Simulation summary

compound  symmetry  case  theory  remark  result  measured
FeNi2  No. 189  neutral v(Fe) (site 2 of 2), Fe-rich limit, 27-atom supercell  hybrid DFT (HSE06)  doubtful: it includes the strain energy of another functional's geometry  defect formation energy 0.54 eV  -
Ba2SiS4  P21/m  Ga substituting for Si, 1 in 4  DFT (r2SCAN)  doubtful  total magnetic moment per cell 0.925 Bohr magnetons  -
CdZn5SSe5  Cm  neutral Se vacancy (site 2 of 5), 36-atom cell, from the pure elements  hybrid DFT (HSE06)  -  defect formation energy 3.19 eV  -
Ca4In2Ga2P3N  No. 107  -  DFT-PBEsol  -  ΔH_f -0.68 eV per atom  -
RbLi2AcBi2  C2/m  -  DFT (r2SCAN)  -  bulk modulus 23 GPa  -
CrAg3S4  No. 121  -  DFT-PBEsol  -  lattice parameter a 5.576 Å; c 10.70 Å  -
YCdAl  No. 63  -  DFT (r2SCAN)  -  mean density of states in a window of roughly ±0.4 eV centred on E_F 0.558 states/eV per atom  -
V4FeS4  No. 87  -  MACE-MPA-0 (machine-learned potential)  -  elastic modulus C44 67.05 GPa; frequency of the highest optical mode at Γ in the computed cell 311.4 cm-1; formation energy referenced to the I4/m phases of V5S4 and Fe5S4 -11.98 meV per atom; isotropic Poisson ratio (VRH) 0.336; longitudinal wave speed c_L in a polycrystal 6.044 km s⁻¹; transverse acoustic velocity v_T in polycrystalline form 3.005 km s⁻¹  -
stannite Cu2CdGeTe4  -  Pb(Cd), 1-in-5 replacement  DFT (r2SCAN)  -  lattice parameter a 6.235 Å; c 11.98 Å; mean dopant–neighbour distance over the 4 closest atoms 3.084 Å; per-atom volume change ΔV/V_0 1.598 %  -
TaFeTe2  No. 156  -  r²SCAN+rVV10  -  mean atomic volume 24.4 Å³/atom  -
Y2TiNbGe2  No. 115  neutral v(Y), pure-element reservoirs, 24-atom supercell  MS2  doubtful: it includes the strain energy of another functional's geometry  defect formation energy 3.66 eV  -
CsTlCu2Cl4(100) surface  No. 23  7.4-Å-thick slab  DFT (LDA)  -  VBM depth below vacuum 5.69 eV  -
Zr6RuBi2  P31m  Ta substituting for Zr (13-fold site), 1 in 18  DFT-PBEsol  -  mean density of states in a window of roughly ±0.4 eV centred on E_F 0.894 states/eV per atom  -
AuZn5  No. 11  -  DFT (r2SCAN)  -  lattice parameter a 3.918 Å; b 7.996 Å; c 5.738 Å; density ρ 9.739 g cm⁻³; avg. NN distance r_NN 2.627 Å; conventional unit cell angle β 96.27 °  -
Fe6Co3Pt2Ni  No. 99  -  DFT-PBEsol  -  mean density of states in a window of roughly ±0.4 eV centred on E_F 0.918 states/eV per atom; degree of spin polarisation around E_F -51.70 %; maximum site-projected spin moment 2.881 Bohr magnetons  -
TaVW4(110) surface  No. 123  4.4-Å-thick slab  MACE-MPA-0 (machine-learned potential)  -  surface energy σ 2.98 J m⁻²  -
Ti2As(001) surface  No. 62  4.1-Å-thick slab  hybrid DFT (HSE06)  -  work function 4.04 eV  -
LaIrRhSnP  P4/nmm  (100) surface, 4.1 Å film  HSE12  -  computed band gap 0.00 eV  -
AgCdAlTe3  Cm  -  HISS+SOC  -  average electron effective mass 0.14 m₀  -
Ca3Pt4Si2  No. 12  neutral v(Pt) (3-fold site), pure-element reservoirs, 27-atom supercell  DFT (LDA)  doubtful: it includes the strain energy of another functional's geometry  defect formation energy 2.24 eV  -
Ni5Ge(100) surface  No. 65  3.5-Å-thick slab  hybrid DFT (HSE06)  doubtful: the cells may be in different spin or electronic states, so their differences needn't come from the stated change  net spin moment 0.69 μB/atom  -
D03 Fe3Ga  -  -  hybrid DFT (HSE06)  -  mean density of states in a window of roughly ±0.4 eV centred on E_F 0.425 states/eV per atom; degree of spin polarisation around E_F -48.77 %; maximum site-projected spin moment 3.211 Bohr magnetons  ordered moment 2.18 μB (for Fe, 298 K, site D)
Cs2Al2P2S(010) surface  No. 12  7.9-Å-thick slab  TASK  -  electron affinity (EA) 0.76 eV  -
NiHfAs2(100) surface  No. 129  5.7-Å-thick slab  DFT (r2SCAN)  -  mean density of states in a window of roughly ±0.2 eV centred on E_F 0.619 states/eV per atom  -